DFT results

## SiOCH, modeled as methylated amorphous SiO₂ with 2.8 Si-CH₃ and 1.4 OH per nm², reaction C-H* + RuO4 → C-(RuO4·H)* at a full inhibitor layer of butylphosphonic acid (bound by BuPO3H2 + OH* → PC4H10O3* + H2O; 0.7 per nm²), 1.45 nm² slab cell, gas phase at 10 Pa
transition-state theory on HSE06-D3(BJ)//r2SCAN+rVV10 results
remark: not checked against measurements; one patch of a glass that a learned potential made; the slab may have a lower form; with estimated vibrations
log10 of the rate constant of the reaction from the adsorbed state in s⁻¹ (250 °C): 1.1

## bare (111) face of copper, reaction [C4H10O3P]* + Ru(dmbd)(CO)3 → [C4H10O3P]Ru(dmbd)(CO)2* + CO (Ru(dmbd)(CO)3 = tricarbonyl(2,3-dimethylbutadiene)ruthenium) at a full inhibitor layer of butylphosphonic acid (bound by BuPO3H2 → PC4H10O3* + ½ H2; 5.4 per nm²), 1.48 nm² slab cell, gas phase at 10 Pa
transition-state theory on optB88-vdW//r2SCAN+rVV10 results
remark: not checked against measurements; from a constrained structure, not a true saddle; with estimated vibrations
log10 of the rate constant of the reaction from the adsorbed state in s⁻¹ (250 °C): -43.4

## (2×1) oxygen-covered W(110) surface (½ ML in threefold sites), reaction aniline → NHPh* + H* (by N-H scission, with the H going to the surface's O), 1.13 nm² slab cell, gas phase at 10 Pa
transition-state theory on rev-vdW-DF2//r2SCAN+rVV10 results
remark: this method missed its lab check on sticking probabilities; with estimated vibrations
log10 of the rate constant of the reaction from the adsorbed state in s⁻¹ (250 °C): 5.6

## non-crystalline HfO₂ with 6.7 surface OH groups per square nanometer, reaction [I]* + HfCl4 → Cl* + [I]HfCl3* at a full inhibitor layer of iodoethane (bound by EtI → C2H5* + I*; 1.7 per nm²), less one molecule per cell,, 1.19 nm² slab cell, gas phase at 10 Pa
transition-state theory on HSE06-D3(BJ)//r2SCAN+rVV10 results
remark: not checked against measurements; one patch of a glass that a learned potential made; with estimated vibrations
log10 of the rate constant of the reaction from the adsorbed state in s⁻¹ (250 °C): -8.3

## non-crystalline Al₂O₃ with 7.2 surface OH groups per square nanometer, reaction AlMe3 → AlMe2* + Me* (AlMe3 = trimethylaluminium) at a full inhibitor layer of (dimethylamino)trimethylsilane (bound by SiMe3(NMe2) + H* → SiC3H9* + C2H7N; 2.7 per nm²), less one molecule per cell,, 1.11 nm² slab cell, gas phase at 10 Pa
transition-state theory on HSE06-D3(BJ)//r2SCAN+rVV10 results
remark: not checked against measurements; from a constrained structure, not a true saddle; one patch of a glass that a learned potential made; the slab has a lower form; with estimated vibrations
log10 of the rate constant of the reaction from the adsorbed state in s⁻¹ (250 °C): -8.1

## bare Ru(0001), reaction [C6H5N]H* + Ti(NMe2)4 → [C6H5N]Ti(NMe2)3* + HNMe2 (Ti(NMe2)4 = tetrakis(dimethylamido)titanium) at a full inhibitor layer of aniline (bound by aniline → C6H6N* + ½ H2; 1.9 per nm²), 1.57 nm² cell, gas at 10 Pa
transition-state theory on optB88-vdW//r2SCAN+rVV10 results
remark: not checked against measurements; with estimated vibrations
log10 of the rate constant of the reaction from the adsorbed state in s⁻¹ (250 °C): 3.7

## amorphous Si3N4 with 4.3 NH2 and 4.3 NH per nm², reaction RuO4 → RuO4* (in which the surface's Si-N bond parts) at a full inhibitor layer of benzotriazole (bound by benzotriazole + NH2* → C6H4N3* + NH3; 3.4 per nm²), less one molecule per cell,, 1.16 nm² cell, gas at 10 Pa
transition-state theory on optB88-vdW//r2SCAN+rVV10 results
remark: not checked against measurements; from a constrained structure, not a true saddle; its edge-sharing tetrahedra may be unusually reactive; one patch of a glass that a learned potential made; the slab has a lower form; with estimated vibrations
log10 of the rate constant of the reaction from the adsorbed state in s⁻¹ (250 °C): -32.5

## amorphous TiO2 with 4.1 OH per nm², reaction C5H13O2Si* + H2 → C5H14O2Si + H* at a full inhibitor layer of trimethoxy(propyl)silane (bound by Si(nPr)(OMe)3 + H* → SiC5H13O2* + CH4O; 2.0 per nm²), 1.46 nm² cell, gas at 10 Pa
transition-state theory on HSE06-D3(BJ)//r2SCAN+rVV10 results
remark: r2SCAN+rVV10 missed its lab check on layers' densities and losses; one patch of a glass that a learned potential made
log10 of the rate constant of the reaction from the adsorbed state in s⁻¹ (250 °C): -9.5

## AlN(0001) with three NH₂ and one NH₃ per four surface Al atoms, reaction N-H* + HfCp2Cl2 → N-Hf(C5H5)Cl2* + CpH (with that N pulled off the surface, so that the unit has no bond to the surface; HfCp2Cl2 = dichlorobis(cyclopentadienyl)hafnium), 1.00 nm² slab cell, gas phase at 10 Pa
transition-state theory on rev-vdW-DF2//r2SCAN+rVV10 results
remark: this method missed its lab check on sticking probabilities; a higher saddle may lie on the way; a lower path may exist; the polar slab has an unscreened field; with estimated vibrations
log10 of the rate constant of the reaction from the adsorbed state in s⁻¹ (250 °C): -13.6

## bare (110) face of molybdenum, reaction Mo(CO)6 → Mo(CO)5* + CO* at a full inhibitor layer of HCOOH (bound by HCOOH → CHO2* + ½ H2; 7.2 per nm²), less one molecule per cell,, 1.54 nm² slab cell, gas phase at 10 Pa
transition-state theory on optB88-vdW//r2SCAN+rVV10 results
remark: not checked against measurements; from a constrained structure, not a true saddle; the inhibitors move aside, over an unknown barrier; the top may be a constrained point on the way into the layer; with estimated vibrations
log10 of the rate constant of the reaction from the adsorbed state in s⁻¹ (250 °C): -6.5

## pristine (100) surface of TiN, reaction [C5H7O2]* + Mo(NMe2)4 → NMe2* + [C5H7O2]Mo(NMe2)3* (Mo(NMe2)4 = tetrakis(dimethylamido)molybdenum) at a full inhibitor layer of acetylacetone (enol) (bound by Hacac → C5H7O2* + ½ H2; 3.4 per nm²), 1.78 nm² slab cell, gas phase at 10 Pa
transition-state theory on optB88-vdW//r2SCAN+rVV10 results
remark: not checked against measurements; a structure isn't fully relaxed; from a constrained structure, not a true saddle; its electronic state is in doubt; with estimated vibrations
log10 of the rate constant of the reaction from the adsorbed state in s⁻¹ (250 °C): -32.7

## hydroxylated m-ZrO₂(1̄11) slab carrying 4.5 bridging OH per nm², reaction O-H* + Ru(tmm)(CO)3 → O-Ru(CO)3(tmm·H)* (Ru(tmm)(CO)3 = tricarbonyl(trimethylenemethane)ruthenium) at a full inhibitor layer of aniline (bound by aniline + OH* → C6H6N* + H2O; 2.3 per nm²), less one molecule per cell,, 1.33 nm² slab cell, gas phase at 10 Pa
transition-state theory on rev-vdW-DF2//r2SCAN+rVV10 results
remark: not checked against measurements; other bonds change too; with estimated vibrations
log10 of the rate constant of the reaction from the adsorbed state in s⁻¹ (250 °C): 1.3

## Si0.5Ge0.5(100)-(2×1), with one H on each dimer atom, reaction Si-H* + SiH2Cl2 → Si-Cl* + SiH3Cl, 1.22 nm² cell, gas at 10 Pa
transition-state theory on ωB97M-V//r2SCAN+rVV10 results
remark: r2SCAN+rVV10 missed its lab check on sticking probabilities; one random arrangement of the alloy; with estimated vibrations
log10 of the rate constant of the reaction from the adsorbed state in s⁻¹ (250 °C): -3.0